According to HSE06+D3(BJ), MoW3ReS9Te (Cm) has a formation energy of -0.81 eV/atom.
According to rMS-RPBEl, Mg₂YPd₄Al (R3̄m) (remark: doubtful: it includes the strain energy of another functional's geometry) has a formation energy of -0.80 eV/atom.